First-principles data

Ir3Te2Se4 (Cm)
functional: rSCAN
remark: doubtful: it includes the strain energy of another functional's geometry
ΔH_mix relative to IrTe2 (C2/m) and IrSe2 (C2/m): -5.182 meV per atom